Calculated properties

Formula & Space group & Method & Formation energy [eV per atom] \\
\hline
monoclinic gallium selenide Ga6Se7 & P2_1/m, #11 & DFT (PBEsol) & -0.43 \\